| Crystal | Space group | Method | Result |
|---|---|---|---|
| Mg4Ir7Sb6 | Im-3m | a learned potential, Reuss's bound at 300 K, on a structure that the potential relaxed and DFT didn't | K_R (300 K, MLIP) 151.3 GPa |
| KNaSn2O3 | P1 | DFT-PBEsol | ρ_calc 4.22 g/cm3 |
| Li2PdP | R3m | DFT-r2SCAN | line resistivity at 8 nm linewidth and 300 K (square cross-section, r2SCAN) 22.4 micro-ohm cm |
| RbFeH3 | P63/mmc | DFT-r2SCAN | ρ_calc 3.33 g/cm3; energy relative to competing phases 22 meV atom⁻¹; cohesive energy E_c 2.58 eV per atom; total density of states (TDOS) at E_F 0.31 per eV per atom |